## Y3Pt2 (P4/mbm)
r2SCAN meta-GGA results
mean Bader charge (Y): 1.47 e
mean Bader charge (Pt): -2.21 e

## rhombohedral CuNiSSe (No. 160)
r2SCAN meta-GGA results
mean Bader charge (Cu): 0.60 e
mean Bader charge (Ni): 0.55 e
mean Bader charge (Se): -0.45 e
mean Bader charge (S): -0.70 e

## orthorhombic BaLaSi2 (No. 63)
r2SCAN meta-GGA results
mean Bader charge (Ba): 1.04 e
mean Bader charge (La): 1.12 e
mean Bader charge (Si): -1.08 e

## monoclinic hexavanadium tridecaoxide (No. 8)
r2SCAN+U results
mean Bader charge (V): 2.27 e
mean Bader charge (O): -1.05 e

## monoclinic rhodium monotelluride (No. 14)
r2SCAN meta-GGA results
mean Bader charge (Rh): -0.22 e
mean Bader charge (Te): 0.22 e

## orthorhombic Ag2Al3NiScZr2 (No. 38)
r2SCAN meta-GGA results
mean Bader charge (Sc): 1.57 e
mean Bader charge (Zr): 1.48 e
mean Bader charge (Ni): -2.89 e
mean Bader charge (Ag): -2.13 e
mean Bader charge (Al): 0.87 e

## monoclinic Br3CsZn (No. 12)
r2SCAN+rVV10 results
mean Bader charge (Cs): 0.86 e
mean Bader charge (Zn): 1.01 e
mean Bader charge (Br): -0.62 e

## orthorhombic Br6SiY4 (No. 55)
r2SCAN+rVV10 results
mean Bader charge (Y): 1.77 e
mean Bader charge (Si): -2.41 e
mean Bader charge (Br): -0.78 e